Calculated properties

| compound | system | theory | remark | base-10 logarithm of the per-site rate (s⁻¹, per free site) of barrier crossing from the gas at 1 Torr and 400 °C | base-10 logarithm of the per-site rate (s⁻¹, per free site) of barrier crossing from the gas at 1 Torr and 600 °C | base-10 logarithm of the per-site rate (s⁻¹, per free site) of barrier crossing from the gas at 1 Torr and 800 °C | base-10 logarithm of the per-site rate (s⁻¹, per free site) of barrier crossing from the gas at 1 Torr and 1000 °C | log10 k_ads→TS (k in s⁻¹) at 400 °C | log10 k_ads→TS (k in s⁻¹) at 600 °C |
|---|---|---|---|---|---|---|---|---|---|
| H-covered Si(001)-2×1 with unrebonded SB steps | reaction Si3H8(g) + H* → Si2H5* + SiH4(g) (exchange with a surface group; the molecule's Si atom gives one of its own H atoms to the leaving group, and takes the surface's) at a surface Si atom at a step's edge, 4.73 nm² cell | transition-state theory on rev-vdW-DF2//r2SCAN+rVV10 | not checked against measurements | -7.6 | -5.5 | -4.1 | -3.2 | 0.9 | 3.5 |